When Ir2PrB2 (Fddd, No. 70) is calculated with r2SCAN meta-GGA, the bulk modulus is 202 GPa.

We ran r2SCAN meta-GGA on Ti6CoBi2 (P-62m) and found that its bulk modulus is 106 GPa.